formula & symmetry & system & theory & result \\
\hline
Zr$_4$Mo$_3$Tc$_5$ & P$\bar{6}$m2 & spin-orbit: if heavy & r2SCAN & phonon-limited resistivity at 300 K along the most conductive direction (r2SCAN, with any spin-orbit correction) 195.74 μΩ·cm; maximum-to-minimum directional resistivity ratio from r2SCAN with any spin-orbit coupling correction 1.08; electrical resistivity due to phonon scattering at 77 K in the Ziman approximation, using r2SCAN with any correction for spin-orbit interaction 36.03 μΩ·cm; phonon-limited TCR at 300 K (r2SCAN, including any SOC correction) 0.355 % per K; Drude relaxation time at 300 K (r2SCAN, with any spin-orbit correction) 2.7 fs; plasma frequency (r2SCAN, with any SOC correction) 2.96 eV \\
Sc3ZrN4 & Pm-3m & spin-orbit: if heavy & r2SCAN & phonon-limited resistivity at 300 K along the most conductive direction (r2SCAN, with any spin-orbit correction) 11.75 μΩ·cm; maximum-to-minimum directional resistivity ratio from r2SCAN with any spin-orbit coupling correction 1.00; electrical resistivity due to phonon scattering at 77 K in the Ziman approximation, using r2SCAN with any correction for spin-orbit interaction 0.45 μΩ·cm; phonon-limited TCR at 300 K (r2SCAN, including any SOC correction) 0.523 % per K; Drude transport lifetime τ$_{tr}$ at T = 300 K 16.9 fs; plasma energy ħω_p (r2SCAN) 4.96 eV \\
NbGaSi & Fdd2 & spin-orbit: if heavy & r2SCAN & phonon-limited resistivity at 300 K along the most conductive direction (r2SCAN, with any spin-orbit correction) 20.48 μΩ·cm; maximum-to-minimum directional resistivity ratio from r2SCAN with any spin-orbit coupling correction 1.02; electrical resistivity due to phonon scattering at 77 K in the Ziman approximation, using r2SCAN with any correction for spin-orbit interaction 2.48 μΩ·cm; phonon-limited TCR at 300 K (r2SCAN, including any SOC correction) 0.381 % per K; Drude relaxation time at 300 K (r2SCAN, with any spin-orbit correction) 12.3 fs; plasma frequency (r2SCAN, with any SOC correction) 4.38 eV \\
CuBe$_4$Al & F$\bar{4}$3m & spin-orbit: if heavy & r2SCAN & phonon-limited resistivity at 300 K along the most conductive direction (r2SCAN, with any spin-orbit correction) 8.31 μΩ·cm; maximum-to-minimum directional resistivity ratio from r2SCAN with any spin-orbit coupling correction 1.00; electrical resistivity due to phonon scattering at 77 K in the Ziman approximation, using r2SCAN with any correction for spin-orbit interaction 0.51 μΩ·cm; phonon-limited temperature coefficient of resistivity α (300 K) 0.504 % per K; Drude relaxation time at 300 K (r2SCAN, with any spin-orbit correction) 27.2 fs; plasma frequency (r2SCAN, with any SOC correction) 4.66 eV \\
Ti$_7$B$_{10}$N$_2$ & R$\bar{3}$m & - & r2SCAN & phonon-limited resistivity at 300 K along the most conductive direction (r2SCAN, with any spin-orbit correction) 18.89 μΩ·cm \\
rocksalt TiN & - & spin-orbit: if heavy & r2SCAN & phonon-limited resistivity at 300 K along the most conductive direction (r2SCAN, with any spin-orbit correction) 16.48 μΩ·cm; maximum-to-minimum directional resistivity ratio from r2SCAN with any spin-orbit coupling correction 1.00; electrical resistivity due to phonon scattering at 77 K in the Ziman approximation, using r2SCAN with any correction for spin-orbit interaction 1.19 μΩ·cm; phonon-limited TCR at 300 K (r2SCAN, including any SOC correction) 0.435 % per K; Drude relaxation time at 300 K (r2SCAN, with any spin-orbit correction) 4.8 fs; plasma frequency (r2SCAN, with any SOC correction) 7.86 eV \\
Nb$_5$TcNi$_2$B$_6$ & Cm & spin-orbit: if heavy & r2SCAN & phonon-limited resistivity at 300 K along the most conductive direction (r2SCAN, with any spin-orbit correction) 31.12 μΩ·cm; maximum-to-minimum directional resistivity ratio from r2SCAN with any spin-orbit coupling correction 1.82; electrical resistivity due to phonon scattering at 77 K in the Ziman approximation, using r2SCAN with any correction for spin-orbit interaction 3.12 μΩ·cm; phonon-limited temperature coefficient of resistivity α (300 K) 0.446 % per K; Drude relaxation time at 300 K (r2SCAN, with any spin-orbit correction) 14.2 fs; plasma frequency (r2SCAN, with any SOC correction) 2.88 eV \\
Ni$_3$GaGe$_2$ & P6/mmm & spin-orbit: if heavy & r2SCAN & phonon-limited resistivity at 300 K along the most conductive direction (r2SCAN, with any spin-orbit correction) 5.71 μΩ·cm; maximum-to-minimum directional resistivity ratio from r2SCAN with any spin-orbit coupling correction 4.85; electrical resistivity due to phonon scattering at 77 K in the Ziman approximation, using r2SCAN with any correction for spin-orbit interaction 1.92 μΩ·cm; phonon-limited TCR at 300 K (r2SCAN, including any SOC correction) 0.362 % per K; Drude relaxation time at 300 K (r2SCAN, with any spin-orbit correction) 17.8 fs; plasma frequency (r2SCAN, with any SOC correction) 4.76 eV \\
Sc$_2$BeSi$_3$ & P6/mmm & spin-orbit: if heavy & r2SCAN & phonon-limited resistivity at 300 K along the most conductive direction (r2SCAN, with any spin-orbit correction) 18.19 μΩ·cm; maximum-to-minimum directional resistivity ratio from r2SCAN with any spin-orbit coupling correction 1.59; electrical resistivity due to phonon scattering at 77 K in the Ziman approximation, using r2SCAN with any correction for spin-orbit interaction 1.79 μΩ·cm; phonon-limited TCR at 300 K (r2SCAN, including any SOC correction) 0.420 % per K; Drude relaxation time at 300 K (r2SCAN, with any spin-orbit correction) 26.8 fs; plasma frequency (r2SCAN, with any SOC correction) 2.97 eV \\
VMo$_7$ & P4/mmm & - & r2SCAN & phonon-limited resistivity at 300 K along the most conductive direction (r2SCAN, with any spin-orbit correction) 6.32 μΩ·cm \\
Sc2AsSe & P63/mmc & spin-orbit: if heavy & r2SCAN & phonon-limited resistivity at 300 K along the most conductive direction (r2SCAN, with any spin-orbit correction) 19.99 μΩ·cm; maximum-to-minimum directional resistivity ratio from r2SCAN with any spin-orbit coupling correction 3.86; Ziman resistivity ρ$_e$-ph at T = 77 K 2.99 μΩ·cm; phonon-limited TCR at 300 K (r2SCAN, including any SOC correction) 0.381 % per K; Drude relaxation time at 300 K (r2SCAN, with any spin-orbit correction) 14.1 fs; plasma frequency (r2SCAN, with any SOC correction) 3.61 eV \\
Li$_2$Zr$_3$N$_4$ & R$\bar{3}$m & spin-orbit: if heavy & r2SCAN & phonon-limited resistivity at 300 K along the most conductive direction (r2SCAN, with any spin-orbit correction) 59.86 μΩ·cm; maximum-to-minimum directional resistivity ratio from r2SCAN with any spin-orbit coupling correction 25.97; Ziman resistivity ρ$_e$-ph at T = 77 K 11.09 μΩ·cm; phonon-limited TCR at 300 K (r2SCAN, including any SOC correction) 0.402 % per K; Drude relaxation time at 300 K (r2SCAN, with any spin-orbit correction) 3.2 fs; plasma frequency (r2SCAN, with any SOC correction) 4.18 eV \\
LiCo$_3$Ni$_4$Si$_{14}$ & Immm & spin-orbit: if heavy & r2SCAN & phonon-limited resistivity at 300 K along the most conductive direction (r2SCAN, with any spin-orbit correction) 6.81 μΩ·cm; maximum-to-minimum directional resistivity ratio from r2SCAN with any spin-orbit coupling correction 1.26; electrical resistivity due to phonon scattering at 77 K in the Ziman approximation, using r2SCAN with any correction for spin-orbit interaction 0.64 μΩ·cm; phonon-limited TCR at 300 K (r2SCAN, including any SOC correction) 0.423 % per K; Drude relaxation time at 300 K (r2SCAN, with any spin-orbit correction) 30.5 fs; plasma frequency (r2SCAN, with any SOC correction) 4.64 eV \\
Ni$_3$Be$_2$Zn & P4/mmm & spin-orbit: if heavy & r2SCAN & phonon-limited resistivity at 300 K along the most conductive direction (r2SCAN, with any spin-orbit correction) 3.23 μΩ·cm; maximum-to-minimum directional resistivity ratio from r2SCAN with any spin-orbit coupling correction 1.56; Ziman resistivity ρ$_e$-ph at T = 77 K 0.43 μΩ·cm; phonon-limited TCR at 300 K (r2SCAN, including any SOC correction) 0.412 % per K; Drude relaxation time at 300 K (r2SCAN, with any spin-orbit correction) 29.1 fs; plasma frequency (r2SCAN, with any SOC correction) 6.30 eV \\
ZrTiN$_2$ & R$\bar{3}$m & spin-orbit: if heavy & r2SCAN & phonon-limited resistivity at 300 K along the most conductive direction (r2SCAN, with any spin-orbit correction) 18.59 μΩ·cm; maximum-to-minimum directional resistivity ratio from r2SCAN with any spin-orbit coupling correction 1.06; Ziman resistivity ρ$_e$-ph at T = 77 K 1.76 μΩ·cm; phonon-limited TCR at 300 K (r2SCAN, including any SOC correction) 0.422 % per K; Drude relaxation time at 300 K (r2SCAN, with any spin-orbit correction) 4.6 fs; plasma frequency (r2SCAN, with any SOC correction) 7.46 eV \\
Ti$_3$Be$_2$Ge$_2$ & Immm & spin-orbit: if heavy & r2SCAN & phonon-limited resistivity at 300 K along the most conductive direction (r2SCAN, with any spin-orbit correction) 23.83 μΩ·cm; maximum-to-minimum directional resistivity ratio from r2SCAN with any spin-orbit coupling correction 1.47; electrical resistivity due to phonon scattering at 77 K in the Ziman approximation, using r2SCAN with any correction for spin-orbit interaction 2.74 μΩ·cm; phonon-limited TCR at 300 K (r2SCAN, including any SOC correction) 0.409 % per K; Drude transport lifetime τ$_{tr}$ at T = 300 K 14.8 fs; plasma energy ħω_p (r2SCAN) 3.44 eV \\
MgRhIn & Fdd2 & - & r2SCAN & phonon-limited resistivity at 300 K along the most conductive direction (r2SCAN, with any spin-orbit correction) 18.96 μΩ·cm \\
cubic ZrN & - & spin-orbit: if heavy & r2SCAN & phonon-limited resistivity at 300 K along the most conductive direction (r2SCAN, with any spin-orbit correction) 14.45 μΩ·cm; maximum-to-minimum directional resistivity ratio from r2SCAN with any spin-orbit coupling correction 1.00; electrical resistivity due to phonon scattering at 77 K in the Ziman approximation, using r2SCAN with any correction for spin-orbit interaction 1.39 μΩ·cm; phonon-limited TCR at 300 K (r2SCAN, including any SOC correction) 0.421 % per K; Drude relaxation time at 300 K (r2SCAN, with any spin-orbit correction) 4.3 fs; plasma frequency (r2SCAN, with any SOC correction) 8.90 eV \\
LiCa$_2$Al & Fm$\bar{3}$m & - & r2SCAN & phonon-limited resistivity at 300 K along the most conductive direction (r2SCAN, with any spin-orbit correction) 55.59 μΩ·cm; phonon-limited mass resistivity at 300 K 95.5 μΩ cm g/cm³ \\
Sc$_4$TiN$_5$ & I4/m & spin-orbit: if heavy & r2SCAN & phonon-limited resistivity at 300 K along the most conductive direction (r2SCAN, with any spin-orbit correction) 20.49 μΩ·cm; maximum-to-minimum directional resistivity ratio from r2SCAN with any spin-orbit coupling correction 1.11; electrical resistivity due to phonon scattering at 77 K in the Ziman approximation, using r2SCAN with any correction for spin-orbit interaction 1.23 μΩ·cm; phonon-limited temperature coefficient of resistivity α (300 K) 0.485 % per K; Drude relaxation time at 300 K (r2SCAN, with any spin-orbit correction) 14.2 fs; plasma frequency (r2SCAN, with any SOC correction) 4.03 eV \\
Pd$_4$Ag$_3$Zn & R$\bar{3}$m & spin-orbit: if heavy & r2SCAN & phonon-limited resistivity at 300 K along the most conductive direction (r2SCAN, with any spin-orbit correction) 2.43 μΩ·cm; maximum-to-minimum directional resistivity ratio from r2SCAN with any spin-orbit coupling correction 1.29; electrical resistivity due to phonon scattering at 77 K in the Ziman approximation, using r2SCAN with any correction for spin-orbit interaction 0.49 μΩ·cm; phonon-limited TCR at 300 K (r2SCAN, including any SOC correction) 0.354 % per K; Drude relaxation time at 300 K (r2SCAN, with any spin-orbit correction) 39.2 fs; plasma frequency (r2SCAN, with any SOC correction) 6.60 eV \\
SrLa$_2$Si$_2$S$_2$ & R$\bar{3}$m & spin-orbit: if heavy & r2SCAN & phonon-limited resistivity at 300 K along the most conductive direction (r2SCAN, with any spin-orbit correction) 25.48 μΩ·cm; maximum-to-minimum directional resistivity ratio from r2SCAN with any spin-orbit coupling correction 790.31; electrical resistivity due to phonon scattering at 77 K in the Ziman approximation, using r2SCAN with any correction for spin-orbit interaction 4.39 μΩ·cm; phonon-limited TCR at 300 K (r2SCAN, including any SOC correction) 0.396 % per K; Drude relaxation time at 300 K (r2SCAN, with any spin-orbit correction) 9.3 fs; plasma frequency (r2SCAN, with any SOC correction) 3.71 eV \\
Ti$_3$BeB$_5$ & P$\bar{6}$2m & spin-orbit: if heavy & r2SCAN & phonon-limited resistivity at 300 K along the most conductive direction (r2SCAN, with any spin-orbit correction) 6.93 μΩ·cm; maximum-to-minimum directional resistivity ratio from r2SCAN with any spin-orbit coupling correction 1.61; electrical resistivity due to phonon scattering at 77 K in the Ziman approximation, using r2SCAN with any correction for spin-orbit interaction 0.23 μΩ·cm; phonon-limited temperature coefficient of resistivity α (300 K) 0.534 % per K; Drude relaxation time at 300 K (r2SCAN, with any spin-orbit correction) 29.7 fs; plasma frequency (r2SCAN, with any SOC correction) 4.56 eV \\
Ti$_3$AlN & Cmcm & spin-orbit: if heavy & r2SCAN & phonon-limited resistivity at 300 K along the most conductive direction (r2SCAN, with any spin-orbit correction) 14.68 μΩ·cm; maximum-to-minimum directional resistivity ratio from r2SCAN with any spin-orbit coupling correction 6.64; Ziman resistivity ρ$_e$-ph at T = 77 K 2.46 μΩ·cm; phonon-limited TCR at 300 K (r2SCAN, including any SOC correction) 0.420 % per K; Drude relaxation time at 300 K (r2SCAN, with any spin-orbit correction) 13.0 fs; plasma frequency (r2SCAN, with any SOC correction) 3.53 eV \\
CoNiSi$_4$ & P4/mmm & - & r2SCAN & phonon-limited resistivity at 300 K along the most conductive direction (r2SCAN, with any spin-orbit correction) 6.10 μΩ·cm \\
Rh$_2$Si & Pnma & - & r2SCAN & phonon-limited resistivity at 300 K along the most conductive direction (r2SCAN, with any spin-orbit correction) 42.48 μΩ·cm \\
Sc$_3$P$_2$S & P$\bar{3}$m1 & spin-orbit: if heavy & r2SCAN & phonon-limited resistivity at 300 K along the most conductive direction (r2SCAN, with any spin-orbit correction) 13.15 μΩ·cm; maximum-to-minimum directional resistivity ratio from r2SCAN with any spin-orbit coupling correction 1.56; electrical resistivity due to phonon scattering at 77 K in the Ziman approximation, using r2SCAN with any correction for spin-orbit interaction 1.21 μΩ·cm; phonon-limited TCR at 300 K (r2SCAN, including any SOC correction) 0.407 % per K; Drude relaxation time at 300 K (r2SCAN, with any spin-orbit correction) 19.7 fs; plasma energy ħω_p (r2SCAN) 4.07 eV \\
Sc$_2$MgTiB$_4$N$_2$ & R$\bar{3}$m & spin-orbit: if heavy & r2SCAN & phonon-limited resistivity at 300 K along the most conductive direction (r2SCAN, with any spin-orbit correction) 7.61 μΩ·cm; maximum-to-minimum directional resistivity ratio from r2SCAN with any spin-orbit coupling correction 17.40; electrical resistivity due to phonon scattering at 77 K in the Ziman approximation, using r2SCAN with any correction for spin-orbit interaction 0.27 μΩ·cm; phonon-limited temperature coefficient of resistivity α (300 K) 0.576 % per K; Drude relaxation time at 300 K (r2SCAN, with any spin-orbit correction) 48.7 fs; plasma frequency (r2SCAN, with any SOC correction) 3.01 eV \\
Pd$_4$S & P$\bar{4}$2$_1$c & spin-orbit: if heavy & r2SCAN & phonon-limited resistivity at 300 K along the most conductive direction (r2SCAN, with any spin-orbit correction) 50.20 μΩ·cm; maximum-to-minimum directional resistivity ratio from r2SCAN with any spin-orbit coupling correction 2.08; Ziman resistivity ρ$_e$-ph at T = 77 K 10.75 μΩ·cm; phonon-limited TCR at 300 K (r2SCAN, including any SOC correction) 0.357 % per K; Drude relaxation time at 300 K (r2SCAN, with any spin-orbit correction) 11.3 fs; plasma frequency (r2SCAN, with any SOC correction) 2.67 eV \\
Zr2TiB6 & P6/mmm & - & r2SCAN & phonon-limited resistivity at 300 K along the most conductive direction (r2SCAN, with any spin-orbit correction) 5.78 μΩ·cm \\
La$_3$S$_4$ & Cmmm & spin-orbit: if heavy & r2SCAN & phonon-limited resistivity at 300 K along the most conductive direction (r2SCAN, with any spin-orbit correction) 38.67 μΩ·cm; maximum-to-minimum directional resistivity ratio from r2SCAN with any spin-orbit coupling correction 1.76; electrical resistivity due to phonon scattering at 77 K in the Ziman approximation, using r2SCAN with any correction for spin-orbit interaction 7.05 μΩ·cm; phonon-limited TCR at 300 K (r2SCAN, including any SOC correction) 0.364 % per K; Drude relaxation time at 300 K (r2SCAN, with any spin-orbit correction) 12.9 fs; plasma energy ħω_p (r2SCAN) 2.89 eV \\
Ba$_5$Pd$_4$Cu$_4$ & R$\bar{3}$m & spin-orbit: if heavy & r2SCAN & phonon-limited resistivity at 300 K along the most conductive direction (r2SCAN, with any spin-orbit correction) 14.52 μΩ·cm; maximum-to-minimum directional resistivity ratio from r2SCAN with any spin-orbit coupling correction 2.63; electrical resistivity due to phonon scattering at 77 K in the Ziman approximation, using r2SCAN with any correction for spin-orbit interaction 3.86 μΩ·cm; phonon-limited TCR at 300 K (r2SCAN, including any SOC correction) 0.344 % per K; Drude relaxation time at 300 K (r2SCAN, with any spin-orbit correction) 22.7 fs; plasma energy ħω_p (r2SCAN) 3.43 eV \\